Simulation summary

A freestanding 1.07 nm thick membrane with (111) surface orientation, made of nickel monoaluminide (Pm-3m) (13 atomic layers, symmetric Al termination) was studied in RPBE on rescaled r2SCAN geometries, where its density of states at the Fermi level equals 0.332 states/(eV atom).
An O atom (bonded to 1 In and 2 Ga; 2.67 Å from the defect) at an O vacancy (charge 0; the missing O was bonded to 1 In, 1 Ga and 1 Zn; nearest metals Zn at 1.7 Å, Ga at 1.7 Å, In at 2.5 Å, Ga at 2.6 Å and In at 2.9 Å) in amorphous InGaZnO4 was studied in LAK on r2SCAN geometries (remark: such values missed their lab check; a learned potential made the glass; includes a lasting rearrangement of the glass), where its nuclear quadrupole coupling constant C_Q of ¹⁷O equals 3.83 MHz.